DFT results

[PBEsol + Boltzmann transport with a constant mean free path] Li2AuIn (F-43m), r2SCAN structure (remark: the same calculation in r2SCAN missed its lab check): apparent carrier density from the size of the mean Hall coefficient at 295 K = 10.0 ×10²² cm⁻³, Hall mobility at 295 K per nm of mean free path = 0.632 cm²/(V s)